{"compound": "intermediate in the aqueous cleavage of the Hf-N bond of HfF3-NHHf(OH)3 (a cluster model of the oxidised surface of a nitride of Hf) by F⁻", "system": "3 further explicit waters, etchant at 1 mol/L, a path on which the metal first binds the new group; at this point: with the bond whole and a new group other than water on the metal", "method": "B3LYP-D4/C-PCM", "Hf–N(leaving group) distance [Å]": 2.302, "internuclear separation R(Hf–O) of the new bond [Å]": 2.091, "bond angle between the newly attached and departing groups [deg]": 88}
{"compound": "Hf(NH2)Cl3 + NH3 → Hf(NH2)2Cl2 + HCl (gas-phase protonolysis)", "method": "ωB97X-D3(BJ)", "Hf-N distance (new bond, first product) [Å]": 2.02, "Mayer bond order of the first product's new hafnium–nitrogen bond": 1.17, "net atomic charge of Hf in the first product by Hirshfeld partitioning [e]": 0.73, "length of the newly formed H–Cl bond in the second product [Å]": 1.28, "second-product Mayer bond order for the newly created H–Cl bond": 0.99}